Calculated properties

When wurtzite GaN with Mg on 8.33% of the cation sites and Nb on 4.17% of the cation sites (stress-free, one quasi-random Ga42Mg4Nb2N48 cell, single domain) is calculated with DFT-LDA (remark: not checked against measurements), the piezoelectric constant e33 is 0.98 C/m², the piezoelectric constant e31 is -0.46 C/m², the piezoelectric constant e15 is -0.31 C/m² and the piezoelectric constant e31,f of a clamped film is -0.75 C/m².
When Y-substituted wurtzite Ga<sub>0.75</sub>Sc<sub>0.25</sub>N (16.7% cation-site substitution) (zero stress, single Ga<sub>28</sub>Sc<sub>12</sub>Y<sub>8</sub>N<sub>48</sub> SQS, monodomain state) is calculated with DFT-LDA (remark: not checked against measurements), the piezoelectric constant e33 is 2.46 C/m², the piezoelectric constant e31 is -0.65 C/m², the piezoelectric constant e15 is -0.30 C/m² and the piezoelectric constant e31,f of a clamped film is -2.34 C/m².